| compound | case | theory | reaction barrier measured from the adsorbed reactant [eV] | reverse Ea relative to isolated adsorbed products [eV] | transition-state energy relative to that on the clean surface, both referenced to the gas phase [eV] |
|---|---|---|---|---|---|
| *HCOOH → *HCOO + *H on CH2CHCH2*-precovered Mo(321), 2.7 CH2CHCH2* nm⁻² | A = 1.11 nm² | RPBE//rev-vdW-DF2 | 0.29 | 1.69 | -0.11 |